At the r2SCAN on r2SCAN+rVV10 geometries level, nitrogen-doped 2H-WS₂ (P63/mmc) at a doping level of 7.7×10²⁰ atoms/cm³ (2.08% S-site substitution) (bulk layered crystal, periodic array of neutral dopants, at the undoped r2SCAN+rVV10 lattice, no spin-orbit coupling) (remark: the same calculation in HSE06 missed its lab check) shows a rigid-band c-axis hole optical mass of the dopant-free host at the same carrier concentration of 0.957 m₀ and an optical mass for E ⊥ c in the rigid-band model of the undoped crystal at matched hole density of 0.728 m₀.

According to PBEsol + Landauer transport, a contact between two (110) faces of WSi₂ in the C11b structure separated by 7.1 oxygen atoms per square nanometre (listed from the bottom up, close-packed rows parallel) (remark: the same calculation in r2SCAN missed its lab check on sharp joins of pure metals; an idealized interface; sensitive to the cell, as the crystal has few channels; a lower structure may exist) has a Sharvin-corrected specific resistance of 11.5 fΩ m², a mean electron reflection probability of 61.2 % and a Landauer–Büttiker conductance per unit area of 0.05334 ×10¹⁵ S/m².

At the CCSD(T)//ωB97X-D3(BJ) level, gaseous iPrCpH (name: 1-isopropylcyclopentadiene) shows a vertical ionization potential of 8.26 eV and an ionization energy (adiabatic) of 8.01 eV.

According to transition-state theory on optB88-vdW//r2SCAN+rVV10, HfCl4 adsorbed on a full inhibitor layer of trichloro(propyl)silane (bound by Si(nPr)Cl3 + H* → SiC3H7Cl2* + HCl; 2.6 per nm²) on amorphous Si₃N₄ with 4.3 NH₂ and 4.3 NH per 100 Å² of surface (1.16 nm² cell, gas at 10 Pa) (remark: not checked against measurements; one patch of a glass that a learned potential made; the slab has a lower form; with estimated vibrations) has a log10 of the fractional coverage of physisorbed or chemisorbed intact molecules in equilibrium with the gas at 250 °C, not counting reactions of -6.9.

According to PBE0-D3(BJ)//ωB97X-D3(BJ), the gas-phase dissociative ionization e⁻ + BeF → Be⁺ + F + 2 e⁻ (remark: not checked against measurements) has a 0 K thermochemical limit for the reaction of 14.84 eV.

According to ωB97M-V/C-PCM//B3LYP-D4, the aqueous cleavage of the Ge-H bond of GeH(GeH3)2-H (a cluster model of germanium) by two HF (3 further explicit waters, etchant at 1 mol/L, its parts already together, direct path with no adduct) (remark: this method missed its lab check; the change with temperature is unreliable; ωB97M-V's barriers for Ge and SiGe are far above those from measured etch rates) has a decadic logarithm of the Eyring–Polanyi rate per bond in s⁻¹ at 80 °C with the pre-formed etchant complex at 1 mol dm⁻³ of -11.3.

At the ωB97X-D3(BJ) level, gaseous ZnBrI⁻ (doublet, anion of: bromoiodozinc) shows a Zn–Br separation of 2.421 Å, a Zn–I separation of 2.615 Å and a ∠Br–Zn–I of 118 deg.

At the PBEsol + Boltzmann transport with a constant mean free path level, Sr5Al9 (space group R-3m) (r2SCAN structure) (remark: not checked against measurements) shows a transverse orbital magnetoresistance ratio averaged over three axes for field times mean free path of 100 T nm of 3.8 %, a transverse orbital magnetoresistance ratio averaged over three axes for field times mean free path of 1000 T nm of 110 %, an orbital Δρ/ρ (B ∥ I, three-axis average, Bℓ = 100 T nm) of 2.1 % and an orbital Δρ/ρ (B ∥ I, three-axis average, Bℓ = 1000 T nm) of 33 %.

According to DD-PBE0 on HSE06 geometries, the (Fᵢ–As_Si) defect complex in quartz (SiO₂) (space group P3₂21) (charge +1, spin 1/2, about C1 symmetry, nucleus: O with 2 Si at 1.60 to 1.62 Å, 4.06 Å from the atom with the most spin) has an isotropic part of the ¹⁷O hyperfine tensor of -3.15 MHz, an A_dip(¹⁷O) (A∥ = A_iso + 2A_dip) of -2.55 MHz, a ¹⁷O nuclear quadrupole coupling e²Qq/h of -5.38 MHz and a N↑ − N↓ in the atom's Voronoi cell of 0.012 electrons.

At the PBEsol on r2SCAN geometries level, Mn replacing Mo at the peak of the γ-surface path for a 1/2[11-1] displacement on (112) in Mo (space group Im-3m) (remark: not checked against measurements; this method finds another magnetic state) shows a segregation energy at the site closest to the fault plane (negative = bound) of -0.336 eV.

According to rev-vdW-DF2, the conversion of adsorbed NH₂ and adsorbed oxygen into adsorbed NH and adsorbed OH on Ru(0001) (remark: this method missed its lab check) has an E_act vs. separately adsorbed reactants of 1.33 eV.

At the r2SCAN+rVV10 level, the CO adsorption complex on OH-covered amorphous HfO₂, with 6.7 OH groups/nm² (coverage 0.84 per nm², intact) (remark: one small patch, and a learned potential made the glass) shows a minimum C-Hf distance between adsorbate C and surface Hf of 2.58 Å and a largest change in C-O bond length on adsorption of -0.001 Å.

At the RPBE//rev-vdW-DF2 level, the Rh(211) surface with adsorbed 1,3-cyclohexadiene (1.78 nm² cell, chd: 1,3-cyclohexadiene) (remark: not checked against measurements) shows a mean energy of adsorption per adsorbed species at 0.6 nm⁻² (more negative = stronger binding, zero = unbound) of -1.51 eV, a mean energy of adsorption per adsorbed species at 1.1 nm⁻² (more negative = stronger binding, zero = unbound) of -1.44 eV, a mean energy of adsorption per adsorbed species at 1.7 nm⁻² (more negative = stronger binding, zero = unbound) of -1.35 eV, a mean energy of adsorption per adsorbed species at 2.2 nm⁻² (more negative = stronger binding, zero = unbound) of -1.28 eV and a mean energy of adsorption per adsorbed species at 3.4 nm⁻² (more negative = stronger binding, zero = unbound) of -0.04 eV.

At the LDA level, rutile-structured TiO₂ with Ti-site co-substitution of 1 Al and 1 Ta per 8-f.u. supercell (lowest arrangement found, (110) film at +2% biaxial strain, space group P1, the ideal rutile cell's axes a ≤ b, single domain at 0 K and fixed strain) (remark: the same calculation in r2SCAN+rVV10 missed its lab check; for one orientation of the dopants; seems to include a switch that may be irreversible; the cell is polar, so this may be a frozen ferroelectric's response; undoped rutile TiO2 comes out much too soft) shows a large-signal out-of-plane permittivity over ±1 MV/cm of 153, an out-of-plane induced polarization at 1 MV/cm (stiffer sense) of 10.12 μC cm⁻² and an out-of-plane W_st at 1 MV/cm (stiffer field polarity) of 4.47 J/cm³.

At the HSE06 on r2SCAN+rVV10 geometries level, a monolayer of GeSe isostructural with SnS (at +4% strain along the armchair axis with the other axis held, uniform polarization reversal at fixed lattice) (remark: not checked against measurements; not at this method's own saddle) shows a polarization switching barrier of 499.75 meV per 4-atom cell.

According to ωB97X-V, the transition state of the gas-phase protolysis Ni(acac)2 + N2H4 → Ni(NH2NH)(acac) + Hacac (singlet path, step 2 of 2; Hacac: acetylacetone (enol), acac: acetylacetonate) (remark: spin-contaminated) has an absolute frequency of the imaginary mode of 720 cm-1 and a Hirshfeld group charge Q of the atoms originating from the first reactant of -0.34 e.